First-principles data

Al-site P at the [1-10] symmetric tilt Σ3 (111) grain boundary in CsCl-type NiAl, one solute atom per 0.57 nm² by DFT-PBEsol (remark: not checked against measurements) => Rice-Wang change in the work of separation per solute atom (negative if embrittling) (solute at its most stable site on either fracture surface) -1.12 eV
S at the Cu(111)/Ta-terminated rock-salt TaN(111) coincidence interface, one solute atom per 0.72 nm², matched at 13:9 surface cells, rotated by 13.9°, TaN strained by -2.3% and -2.3% by DFT-r2SCAN (remark: this method missed its lab check; an idealized interface, with no sites tried inside the TaN; the partner has distorted; the conductor would break within itself first) => Rice-Wang change in the work of separation per solute atom (negative if embrittling) (solute on the Cu fracture surface) -1.13 eV, change in the work of separation per area (solute on the Cu fracture surface) -0.25 J/m²
sulfur impurity at the CSL Σ5 (310)[001] symmetric tilt boundary in fcc iridium, one solute atom per 0.94 nm² by DFT-r2SCAN (remark: only its sign was checked against measurements) => Rice-Wang change in the work of separation per solute atom (negative if embrittling) (solute at its most stable site on either fracture surface) -3.56 eV, change in the work of separation per area (solute at its most stable site on either fracture surface) -0.61 J/m²
B substituting for Si at the metastable form of the coincidence interface of tetragonal MoSi2(110) with O-terminated α-quartz SiO2(0001), one solute atom per 1.59 nm², matched at 9:7 surface cells, rotated by 19°, SiO2 strained by 4.4% and 4% by RPBE (remark: the same calculation in r2SCAN missed its lab check; an idealized interface, with no sites tried inside the SiO2; the partner has distorted; the clean interface may be only metastable; a lower, rearranged form isn't counted; the conductor would break within itself first; the fracture surfaces are metastable; the bare oxygen-rich face may have a lower form) => Rice-Wang change in the work of separation per solute atom (negative if embrittling) (solute on the MoSi2 fracture surface) 0.07 eV